formula & symmetry & method & max. abs. magnetic moment per V atom (within atomic spheres) [μB] \\
\hline
Pb₂VCl₆ & R3̄, rhombohedral & HSE06 & 2.46 \\